Within r2SCAN meta-GGA, ordered InP0.375As0.625 (Pm) is found to have a theoretical Eg of 0.4 eV.
YGaAl2N4 (P3m1) was studied in B3LYP, where its theoretical Eg equals 3.5 eV.